DFT results

compound & system & method & remark & result \\
\hline
monoclinic gallium sesquioxide & vacancy–calcium defect pair (VO–CaGa), charge +3, spin 1, on the Ga site with 4 O at a mean 1.84 Å and the O site with 3 Ga at a mean 1.91 Å, about C1 symmetry, nucleus: Ga with 4 O at 1.82 to 1.86 Å, 3.38 Å from the atom with the most spin & HSE & the sign means little, as η is near 1 & nuclear quadrupole coupling constant (NQCC) of gallium-69 17.4 MHz; EFG asymmetry parameter η 0.96 \\
wurtzite gallium mononitride & manganese–lithium defect pair (MnGa–LiGa), charge 0, spin 1, about Cs symmetry, nucleus: Ga with 4 N at 1.92 to 2.03 Å, 3.19 Å from the atom with the most spin, mean of 2 alike & r2SCAN on HSE06 geometries & - & nuclear quadrupole coupling constant (NQCC) of gallium-69 22.6 MHz; Voronoi spin population of the atom 0.009 electrons \\